Bi₃Ti/amorphous HfO₂ interface by DFT-r2SCAN (remark: a learned potential made the glass; this method failed a lab check: effective work function on HfO₂) → effective work function (EWF) 4.04 eV
B1 MgO(100) on rhombohedral NaRhO₂(101̄1) by r2SCAN+rVV10 → work of separation W_sep 0.903 J m-2, closest atomic contact across the interface 2.00 Å, interface dipole barrier 0.106 eV